DFT results

gaseous GaI⁻, doublet, anion of: gallium monoiodide
functional: ωB97X-D3(BJ)
Ga-I distance: 2.734 Å

gaseous GaI⁺, doublet, cation of: gallium monoiodide
functional: ωB97X-D3(BJ)
remark: the ion may have a lower form
Ga-I distance: 2.441 Å

gaseous GaI
functional: PBE0-D3(BJ)
Ga-I distance (centre to ligand): 2.590 Å
intrinsic atomic orbital charge on the central Ga: 0.23 e
Bader charge on the central Ga: 0.55 e